## orthorhombic BaSrZrTiO<sub>6</sub> in Pmm2, No. 25
B3LYP results
remark: doubtful: it includes the strain energy of another functional's geometry
E<sub>mix</sub> (ref. BaSrTi<sub>2</sub>O<sub>6</sub> and BaSrZr<sub>2</sub>O<sub>6</sub>, both Pmm2): 13.48 meV atom⁻¹